Simulation summary

- Dy1 O19 Ta7 (space group P-6c2): r²SCAN volume 12.3 A^3/atom
- Au1 In1 Te4 Zn2 (space group I-4): r²SCAN volume 30.8 A^3/atom